First-principles data

Q: What does PBEsol give for the (001) surface of ZrNiSi in I4/mmm (12.9 Å film)?
A: The surface energy σ is 1.96 J/m^2.

Q: What does MACE-MPA-0 (machine-learned potential) give for the (101) facet of U₂N₂Te in #139 (7.3 Å film)?
A: The surface energy σ is 1.08 J/m^2.

Task: estimate the r2SCAN result for the (001) facet of Nb₂HfGe in #63 (4.1 Å film).
Answer: surface energy σ 2.29 J/m^2

Task: estimate the PET-OMat-S (machine-learned potential) result for the (311) facet of L12 Ni₃Pt (6.5 Å film).
Answer: surface energy σ 2.24 J/m^2